We ran DFT (r2SCAN) on NaMg2Ti2Nb6N11 in R-3m, no. 166 and found that its density is 6.32 g/cc, its signed distance to the hull of all other phases (positive above) is 66 meV/atom, its cohesive energy of the solid is 6.14 eV atom⁻¹ and its DOS(E_F) is 0.35 per eV per atom. When NiPt in I41/amd, no. 141 is calculated with DFT (r2SCAN), the density is 16.03 g/cc, the signed distance to the hull of all other phases (positive above) is 39 meV/atom, the cohesive energy of the solid is 5.26 eV atom⁻¹ and the DOS(E_F) is 1.05 per eV per atom. We ran r2SCAN+rVV10 on Rh3GaAs2 in Pnma, no. 62 and found that its density is 9.64 g/cc, its signed distance to the hull of all other phases (positive above) is -3 meV/atom, its cohesive energy of the solid is 5.05 eV atom⁻¹ and its DOS(E_F) is 0.25 per eV per atom. We ran DFT (r2SCAN) on U4Ru7Ge6 in Im-3m, no. 229 and found that its density is 12.00 g/cc, its signed distance to the hull of all other phases (positive above) is -45 meV/atom, its cohesive energy of the solid is 5.83 eV atom⁻¹ and its DOS(E_F) is 1.12 per eV per atom. When anticotunnite disodium sulfide is calculated with DFT (r2SCAN), the density is 2.04 g/cc, the signed distance to the hull of all other phases (positive above) is 35 meV/atom and the cohesive energy of the solid is 2.94 eV atom⁻¹. As measured, Na2S (Fm-3m) has a density of 1.856 g/cm³ (293 K) and a cohesive energy of 2.94 eV per atom (heats of formation). When Mg21O20 in Pmmm, no. 47 is calculated with DFT (r2SCAN), the density is 3.04 g/cc, the cohesive energy of the solid is 5.04 eV atom⁻¹ and the DOS(E_F) is 0.052 per eV per atom. When plumbojarosite (PbFe6(SO4)4(OH)12) is calculated with r2SCAN+U+rVV10, the density is 3.65 g/cc and the signed distance to the hull of all other phases (positive above) is -7 meV/atom. In experiments on it, the density is 3.64 g/cm³ (plumbojarosite). We ran DFT (r2SCAN) on HgInPSe in Pmn21 and found that its density is 6.46 g/cc, its signed distance to the hull of all other phases (positive above) is 16 meV/atom and its cohesive energy of the solid is 2.53 eV atom⁻¹. When Ag7PdF4 in P-3m1 is calculated with DFT (r2SCAN), the density is 8.87 g/cc, the signed distance to the hull of all other phases (positive above) is 12 meV/atom, the cohesive energy of the solid is 3.12 eV atom⁻¹ and the DOS(E_F) is 0.12 per eV per atom. When KNa3Pt4As4S8 in P1, no. 1 is calculated with rev-vdW-DF2, the density is 5.34 g/cc and the signed distance to the hull of all other phases (positive above) is 16 meV/atom. When Bi2VO5 in I4mm, no. 107 is calculated with DFT (r2SCAN), the density is 8.07 g/cc, the signed distance to the hull of all other phases (positive above) is 91 meV/atom and the cohesive energy of the solid is 4.68 eV atom⁻¹. We ran DFT (r2SCAN) on Cs2Li2SiO4 in P-1, no. 2 and found that its density is 4.30 g/cc, its signed distance to the hull of all other phases (positive above) is -24 meV/atom and its cohesive energy of the solid is 4.66 eV atom⁻¹. We ran DFT (r2SCAN) on CoRuAl2 in P4/mmm and found that its density is 7.15 g/cc, its cohesive energy of the solid is 5.17 eV atom⁻¹ and its DOS(E_F) is 0.48 per eV per atom. We ran DFT (r2SCAN) on Ir3InN in Pm-3m, no. 221 and found that its density is 16.61 g/cc, its cohesive energy of the solid is 5.20 eV atom⁻¹ and its DOS(E_F) is 0.926 per eV per atom. When W8O25 in P-4, no. 81 is calculated with DFT (r2SCAN), the density is 5.76 g/cc, the signed distance to the hull of all other phases (positive above) is 23 meV/atom and the cohesive energy of the solid is 6.30 eV atom⁻¹. When Ta2SiTe4 in P21/c, no. 14 is calculated with r2SCAN+rVV10, the density is 8.22 g/cc, the signed distance to the hull of all other phases (positive above) is -19 meV/atom and the cohesive energy of the solid is 4.95 eV atom⁻¹.